Simulation summary

formula, space group, case, functional, remark, result
Ga₃Al₂N₂P₃, "I4̄m2, tetragonal", "(100) facet, 5.4 Å thick layer", HSE12s, "doubtful: the cells may differ in a second way, such as a distortion that only some of them made, so their differences needn't come from the stated change", calculated band gap 0.25 eV
ordered BaMg₂In₀.₅Ga₁.₅, "P4̄m2, tetragonal", -, AM05, -, density of electronic states g(E) within roughly 0.4 eV on either side of the Fermi level 0.645 states/eV per atom